First-principles data

Formula	System	Method	Effective coordination number of aluminum	Mean bond length around Al [Å]	Effective coordination number of hafnium	Mean bond length around Hf [Å]	Effective coordination number of zirconium	Mean bond length around Zr [Å]
tetragonal (P42/nmc) Hf₀.₅Zr₀.₅O₂ co-doped with 3.12 at.% Al and 3.12 at.% Ta (cation basis)	fully relaxed, single Hf₁₅Zr₁₅AlTaO₆₄ SQS	r2SCAN+rVV10	4.0	1.825	6.4	2.128	6.5	2.142